When a C atom (bonded to 3 H and N; one of 4 alike) of intact adsorbed Hf(NEtMe)4 on clean (0001) face of Al2O3 in the alpha phase (surface coverage 0.73 nm⁻²) is calculated with HSE06 ΔSCF on r2SCAN+rVV10 geometries (remark: not checked against measurements), the core-level shift of C 1s, referenced to C bonded to 3 H and N in isolated Hf(NEtMe)4, mean of 4 such atoms is -0.43 eV.
When a C atom (in C7H20NSi, which has no bond to the surface; bonded to 2 H, N and C; one of 2 alike) of reacted SiMe3(NEt2) (turned into C7H20NSi (with H from the slab, with no bond to the surface)) on hydroxylated anatase TiO2(001) at a terminal OH coverage of 4.7 nm⁻² (surface coverage 0.78 nm⁻²) is calculated with HSE06 ΔSCF on r2SCAN+rVV10 geometries (remark: not checked against measurements; the real surface's full reconstruction is left out; other products may be lower), the core-level C 1s binding-energy shift (relative to C bonded to 2 H, N and C in gaseous SiMe3(NEt2)) is 1.15 eV.
When a C atom (in C5H7O; bonded to 2 C and O, and to 2 Ti of the surface) of reacted acetylacetone (enol) (split into C5H7O (on Ti), O (on Ti) and H (on Ti)) on bare Ti(0001) slab (surface coverage 0.84 nm⁻²) is calculated with RPBE ΔSCF on r2SCAN+rVV10 geometries (remark: not checked against measurements; other products may be lower), the core-level C 1s binding-energy shift (relative to C bonded to O and 2 C in gaseous Hacac, 1.31, 1.38 and 1.49 Å from its heavy neighbours, after adding the adsorbate-free surface's work function) is -2.88 eV.
When a C atom (bonded to 2 H, C and Zn, and to Ni of the surface) of intact adsorbed ZnEt2 on bare, unpassivated NiSi(010) (space group No. 62, Pnma setting, b shortest) (surface coverage 0.44 nm⁻²) is calculated with RPBE ΔSCF on r2SCAN+rVV10 geometries (remark: not checked against measurements; the thin slab distorts; the surface is metastable, as it has a lower form; at best metastable, as a reacted form is lower), the core-level C 1s binding-energy shift (relative to C bonded to 2 H, C and Zn in gaseous ZnEt2, after adding the adsorbate-free surface's work function) is -1.33 eV.
We ran HSE06 ΔSCF on r2SCAN+rVV10 geometries on a C atom (bonded to H and 2 C; C-C 1.39 Å) of intact adsorbed pyridine on GaN(10-10) (clean surface) (surface coverage 1.01 nm⁻²) (remark: not checked against measurements; less sure, as electrons probably drifted into a level that the hole pulls down) and found that its core-level C 1s binding-energy shift (relative to C bonded to H and 2 C in gaseous pyridine, 1.39 and 1.39 Å from its heavy neighbours) is 0.26 eV.
When a C atom (in a molecule with no bond to the surface; bonded to 3 H and Si; one of 3 alike) of intact adsorbed trimethyl(pyrrolidino)silane on Ru(0001), with a full layer of H in fcc hollows (coverage 0.99 per nm²) is calculated with PBEsol ΔSCF on r2SCAN+rVV10 geometries (remark: not checked against measurements; the hole is probably overscreened in this small cell), the core-level C 1s binding-energy shift (relative to C bonded to 3 H and Si in gaseous SiMe3(NC4H8), after adding the adsorbate-free surface's work function) is -0.82 eV.
We ran HSE06 ΔSCF on r2SCAN+rVV10 geometries on a C atom (bonded to 3 H and N; one of 4 alike) of intact adsorbed Hf(NEtMe)4 on MgO(100) (clean surface) (surface coverage 0.71 nm⁻²) (remark: not checked against measurements) and found that its core-level shift of C 1s, referenced to C bonded to 3 H and N in isolated Hf(NEtMe)4, mean of 4 such atoms is -0.91 eV.
We ran PBEsol ΔSCF on r2SCAN+rVV10 geometries on a C atom (in CH3N; bonded to 3 H and N) of the adsorbed product of the step NMe2* → NMe* + CH3* (earlier: NMe2 is adsorbed alone) on bare Rh(111) (coverage 1.01 per nm²) (remark: not checked against measurements; the product may have lower forms) and found that its core-level C 1s binding-energy shift (relative to C bonded to 3 H and N in gaseous HNMe2, after adding the adsorbate-free surface's work function) is -0.95 eV.
We ran r2SCAN ΔSCF on r2SCAN+rVV10 geometries on a C atom (bonded to 2 H, O and C; one of 4 alike) of intact adsorbed Si(OEt)4 on bare W(110) slab (surface coverage 0.88 nm⁻²) (remark: not checked against measurements; partly dissociated, with a bond stretched by over 18%; at best metastable, as a reacted form is lower) and found that its core-level C 1s binding-energy shift (relative to C bonded to 2 H, O and C in gaseous Si(OEt)4, after adding the adsorbate-free surface's work function) is -0.53 eV, its initial-state part of the C 1s shift (relative to C bonded to 2 H, O and C in gaseous Si(OEt)4, after adding the adsorbate-free surface's work function) is 1.68 eV and its final-state (screening) part of the C 1s shift (relative to C bonded to 2 H, O and C in gaseous Si(OEt)4, after adding the adsorbate-free surface's work function) is -2.21 eV.
We ran r2SCAN ΔSCF on r2SCAN+rVV10 geometries on a C atom (bonded to 3 H and N; 4.9 Å above the adsorbate-free surface's top heavy atom; one of 2 alike) of intact adsorbed Hf(NEtMe)4 on bare (111) surface of cubic bixbyite In2O3 (surface coverage 0.56 nm⁻²) (remark: not checked against measurements) and found that its core-level shift of C 1s, referenced to C bonded to 3 H and N in isolated Hf(NEtMe)4, mean of 4 such atoms is -0.17 eV, its initial-state effect on the C 1s CLBE shift, referenced to C bonded to 3 H and N in Hf(NEtMe)4 vapor, mean over 4 such atoms is 0.59 eV and its final-state part of the C 1s binding-energy shift vs. the mean of 4 C atoms bonded to 3 H and N in gas-phase Hf(NEtMe)4 is -0.76 eV.
When a C atom (bonded to 3 H and N; C-N 1.49 Å; one of 5 alike) of intact adsorbed Al(NMe2)3 on bare CoSi2(111), ending in a Si-Co-Si trilayer (coverage 0.91 per nm²) is calculated with PBEsol ΔSCF on r2SCAN+rVV10 geometries (remark: not checked against measurements), the core-level C 1s binding-energy shift (relative to C bonded to 3 H and N in gaseous Al(NMe2)3, after adding the adsorbate-free surface's work function) is -0.41 eV.
We ran PBEsol ΔSCF on r2SCAN+rVV10 geometries on a C atom (in C2H6ClSi; bonded to 3 H and Si; one of 2 alike) of reacted SiMe2Cl2 (split into C2H6ClSi (on Hf and O) and Cl (on Hf)) on surface-hydroxylated m-HfO2(-111) (2.3 OH_t and 2.3 OH_br per nm²) (surface coverage 0.76 nm⁻²) (remark: not checked against measurements; other products may be lower) and found that its core-level C 1s binding-energy shift (relative to C bonded to 3 H and Si in gaseous SiMe2Cl2) is -1.34 eV.
When a C atom (in C2H6In; bonded to 3 H and In; C-In 2.16 Å) of the adsorbed product of the step InMe3 → InMe2* + Me* on InP(110) (clean surface) (surface coverage 0.68 nm⁻²) is calculated with HSE06 ΔSCF on r2SCAN+rVV10 geometries (remark: not checked against measurements; the product may have lower forms), the shift in carbon 1s binding energy from that of carbon bonded to 3 H and In in trimethylindium vapour is -0.71 eV.
When a C atom (in a molecule with no bond to the surface; bonded to 3 H and Ga; C-Ga 1.88 Å) of intact adsorbed GaMe3 on clean β-Si3N4(10-10) surface (surface coverage 0.76 nm⁻²) is calculated with HSE06 ΔSCF on r2SCAN+rVV10 geometries (remark: not checked against measurements; partly dissociated, with a bond stretched by over 18%; at best metastable, as a reacted form is lower; less sure, as electrons probably drifted into a level that the hole pulls down), the C 1s BE shift relative to C coordinated to 3 H and one Ga in trimethylgallium (TMG) vapor is 0.97 eV.
We ran PBEsol ΔSCF on r2SCAN+rVV10 geometries on a C atom (bonded to 3 F and C; one of 2 alike) of intact adsorbed hexafluoroacetylacetone (enol) on distorted, bare (100) slab of cubic TaN (surface coverage 0.65 nm⁻²) (remark: not checked against measurements; the thin slab distorts; the surface is metastable, as it has a lower form; the slab is probably too thin, so it may be 0.4 eV off) and found that its core-level C 1s binding-energy shift (relative to C bonded to 3 F and C in gaseous Hhfac, a mean over 2 such atoms, after adding the adsorbate-free surface's work function) is -3.24 eV.
When a C atom (bonded to O and 2 C, and to Pt of the surface; C-O 1.36 Å, C-C 1.49 to 1.53 Å, C-surface Pt 2.11 Å) of intact adsorbed hexafluoroacetylacetone (enol) on bare Pt(111) slab (surface coverage 0.94 nm⁻²) is calculated with PBEsol ΔSCF on r2SCAN+rVV10 geometries (remark: not checked against measurements), the core-level C 1s binding-energy shift (relative to C bonded to O and 2 C in gaseous Hhfac, 1.23, 1.43 and 1.54 Å from its heavy neighbours, after adding the adsorbate-free surface's work function) is -2.88 eV.
When a C atom (bonded to 3 H and O) of intact adsorbed SiMe3(OMe) on hydroxylated monoclinic ZrO2(-111) surface (4.5 bridging OH/nm²) (surface coverage 0.75 nm⁻²) is calculated with HSE06 ΔSCF on r2SCAN+rVV10 geometries (remark: not checked against measurements; a bond of the surface opens), the C 1s CLS relative to the C bound to 3 H and O in gas-phase SiMe3(OMe) is -0.94 eV.
When a C atom (bonded to H and 2 C; one of 3 alike) of intact adsorbed pyridine on (110) surface of molybdenum with a 2×1 superstructure of oxygen in threefold hollows at half-monolayer coverage (surface coverage 0.89 nm⁻²) is calculated with PBEsol ΔSCF on r2SCAN+rVV10 geometries (remark: not checked against measurements), the core-level C 1s binding-energy shift (relative to C bonded to H and 2 C in gaseous pyridine, a mean over 3 such atoms, after adding the adsorbate-free surface's work function) is -1.08 eV.
When a C atom (in C4H12NOSi; bonded to 3 H and N; one of 2 alike) of the adsorbed product of the step O-SiMe2(NMe2)* + N2O → O-SiMe(NMe2)(OMe)* + N2 (earlier: SiMe2(NMe2)2 binds at O-H and loses NMe2 as HNMe2) on α-cristobalite SiO2(101) with 4.9 single silanols per nm² (coverage 0.61 per nm²) is calculated with r2SCAN ΔSCF on r2SCAN+rVV10 geometries (remark: not checked against measurements; the product may have lower forms), the C 1s BE shift referenced to C attached to 3 H and one N in BDMADMS vapor is 0.32 eV.
When a C atom (bonded to 3 H and N; one of 6 alike) of intact adsorbed Ga(NMe2)3 on amorphous InGaZnO4 with 6.9 OH groups/nm² (surface coverage 0.86 nm⁻²) is calculated with HSE06 ΔSCF on r2SCAN+rVV10 geometries (remark: not checked against measurements; one small patch, and a learned potential made the glass; the surface is metastable, as it has a lower form; a bond of the surface opens), the core-level C 1s binding-energy shift (relative to C bonded to 3 H and N in gaseous Ga(NMe2)3) is -0.34 eV.
We ran HSE06 ΔSCF on r2SCAN+rVV10 geometries on a C atom (in C2H3O2; bonded to 3 H and C) of reacted acetic acid (split into C2H3O2 (on Sn) and H (on O)) on clean rutile SnO2(110) (surface coverage 0.78 nm⁻²) (remark: not checked against measurements; other products may be lower) and found that its C 1s XPS chemical shift referenced to the C atom bonded to C and 3 H in the free AcOH molecule is -0.04 eV.
When a C atom (bonded to H and 2 C, and to C of the surface) of intact adsorbed aniline on clean 4H-SiC(11-20) surface (surface coverage 0.93 nm⁻²) is calculated with r2SCAN ΔSCF on r2SCAN+rVV10 geometries (remark: not checked against measurements), the core-level C 1s binding-energy shift (relative to C bonded to H and 2 C in gaseous aniline, 1.39 and 1.39 Å from its heavy neighbours) is 0.64 eV, the initial-state part of the C 1s shift (relative to C bonded to H and 2 C in gaseous aniline, 1.39 and 1.39 Å from its heavy neighbours) is 2.50 eV and the final-state (screening) part of the C 1s shift (relative to C bonded to H and 2 C in gaseous aniline, 1.39 and 1.39 Å from its heavy neighbours) is -1.86 eV.
When a C atom (in C5H7O2, which has no bond to the surface; bonded to O and 2 C; one of 2 alike) of reacted acetylacetone (enol) (split into C5H7O2 (with no bond to the surface) and H (on N)) on AlN(10-10) surface with every topmost Al capped by one NH2 and every topmost N by one H (surface coverage 1.08 nm⁻²) is calculated with PBEsol ΔSCF on r2SCAN+rVV10 geometries (remark: not checked against measurements; other products may be lower), the C 1s core-level shift (CLS) vs. C bonded to O and 2 C in gas-phase Hacac (C–O 1.25 Å, C–C 1.43–1.50 Å) is -2.16 eV.
We ran HSE06 ΔSCF on a C atom (bonded to 3 Si at 1.75 to 1.78 Å; 2.9 Å from the defect's centre; 1.0 Å into the 4H-SiC from the interface) at a C vacancy (charge 0; 2.2 Å into the 4H-SiC from the interface) in a stack of SiO2-covered 4H-SiC(11-20) (remark: atoms' shifts narrowly missed their lab check; one small model of the interface; atoms move off their sites) and found that its C 1s core-level shift (CLS) referenced to the average binding energy inside the 4H-SiC with the defect absent is -2.02 eV.
We ran HSE06 ΔSCF on r2SCAN+rVV10 geometries on a C atom (bonded to H, O and 2 C) of intact adsorbed iPrOH on clean β-Ga2O3(010) surface (surface coverage 0.73 nm⁻²) (remark: not checked against measurements; the surface is metastable, as it has a lower form) and found that its carbon 1s core-level binding-energy shift relative to carbon bonded to H, O and 2 carbon in gaseous 2-propanol is 0.42 eV.
We ran HSE06 ΔSCF on a C atom (bonded to 1 H at 1.11 Å and 3 Si at 1.93 to 1.94 Å; bonded to the added H; 3.9 Å into the 4H-SiC from the interface at the Si face (0001) of 4H-SiC) at interstitial H (charge +1; 4.6 Å into the 4H-SiC from the interface at the Si face (0001) of 4H-SiC) in a stack of Al2O3-covered 4H-SiC(0001) (remark: atoms' shifts narrowly missed their lab check; one small model of the interface) and found that its C 1s core-level shift (CLS) referenced to the average binding energy inside the 4H-SiC with the defect absent is 1.53 eV.
When a C atom (bonded to 2 H and O, and to Ti of the surface) of intact adsorbed HCHO on TiN(100) (clean surface) (surface coverage 0.86 nm⁻²) is calculated with RPBE ΔSCF on r2SCAN+rVV10 geometries (remark: not checked against measurements), the vacuum-referenced C 1s BE shift (adsorbate-free substrate's work function added) from the gas-phase HCHO value for C with bonds to 2 H and O is -7.49 eV.
We ran RPBE ΔSCF on r2SCAN+rVV10 geometries on a C atom (in C2H5Zn; bonded to 3 H and C) of the adsorbed product of the step ZnEt2 → ZnEt* + Et* on bare Cu(110) slab (surface coverage 0.93 nm⁻²) (remark: not checked against measurements; the product may have lower forms) and found that its ΔBE (C 1s, adsorbate-free surface WF added) vs. C bonded to 3 H and C in DEZn gas is -1.73 eV.
We ran HSE06 ΔSCF on r2SCAN+rVV10 geometries on a C atom (in CO; bonded to O, and to Si and Ge of the surface) of reacted CO (inserted into a surface Ge-Si bond) on Si0.5Ge0.5(100) surface with OH bound to the Si atom and H to the Ge atom of each dimer, on alternating sides of the row (surface coverage 0.82 nm⁻²) (remark: not checked against measurements; one random arrangement of the alloy; other products may be lower; less sure, as electrons probably drifted into a level that the hole pulls down) and found that its C 1s binding energy minus that of C bonded to O in gaseous CO is -6.41 eV.
We ran HSE06 ΔSCF on r2SCAN+rVV10 geometries on a C atom (in a molecule with no bond to the surface; bonded to H and 2 N) of intact adsorbed imidazole on (2×1)-reconstructed Si(100) surface with one Si–OH and one Si–H per dimer, all Si–OH on the same side of the row (surface coverage 0.85 nm⁻²) (remark: not checked against measurements; the surface is metastable, as it has a lower form) and found that its core-level C 1s binding-energy shift (relative to C bonded to H and 2 N in gaseous imidazole) is -0.42 eV.
We ran HSE06 ΔSCF on r2SCAN+rVV10 geometries on a C atom (bonded to H and 2 C; one of 5 alike) of intact adsorbed aniline on bare Cu2O(111) (coverage 0.81 per nm²) (remark: not checked against measurements; another termination may be more stable; the surface is metastable, as it has a lower form; includes a rearrangement of the slab; less sure, as electrons probably drifted into a level that the hole pulls down) and found that its ΔEB C 1s vs. gas-phase aniline C bonded to H and 2 C, mean over 5 such atoms is 0.07 eV.
We ran r2SCAN ΔSCF on r2SCAN+rVV10 geometries on a C atom (bonded to 3 C, and to Ru of the surface) of intact adsorbed (2,4-dimethylpentadienyl)(ethylcyclopentadienyl)ruthenium on RuAl(110) (clean surface) (surface coverage 1.00 nm⁻²) (remark: not checked against measurements; partly dissociated, with a bond stretched by over 18%) and found that its core-level C 1s binding-energy shift (relative to C bonded to 3 C and Ru in gaseous Ru(EtCp)(dmpd), 1.43, 1.43, 1.51 and 2.15 Å from its heavy neighbours, after adding the adsorbate-free surface's work function) is -0.78 eV, its initial-state part of the C 1s shift (relative to C bonded to 3 C and Ru in gaseous Ru(EtCp)(dmpd), 1.43, 1.43, 1.51 and 2.15 Å from its heavy neighbours, after adding the adsorbate-free surface's work function) is 1.36 eV and its final-state (screening) part of the C 1s shift (relative to C bonded to 3 C and Ru in gaseous Ru(EtCp)(dmpd), 1.43, 1.43, 1.51 and 2.15 Å from its heavy neighbours, after adding the adsorbate-free surface's work function) is -2.14 eV.